Density, by material and method

BaCoF4 (Cmc21): lab: 4.98 g/cm³ (single crystal) | calculated: r2SCAN 5.082 g/cm³; PBE 4.85 g/cm³; r²SCAN+U 5.04 g/cm³
antifluorite Mg2Sn (Fm-3m): lab: 3.6 g/cm³ (cubic, 298 K); 3.53 g/cm³ (298 K); 3.5 g/cm³ (cubic) | calculated: PBE 3.518 g/cm³; r²SCAN+rVV10 3.63 g/cm³; HSE06 3.6 g/cm³; r²SCANh 3.62 g/cm³; PBEsol 3.627 g/cm³; r2SCAN 3.6 g/cm³
gamma-Ti3O5: lab: 4.35 g/cm³ (γ, monoclinic, X-ray density) | calculated: r²SCAN+U 4.26 g/cm³; r2SCAN 4.368 g/cm³; PBE 4.3 g/cm³; r²SCAN+rVV10 4.38 g/cm³
tetragonal YbC2: lab: 8.1 g/cm³; 8.097 g/cm³ (X-ray) | calculated: r²SCAN+rVV10 7.95 g/cm³; r2SCAN 7.81 g/cm³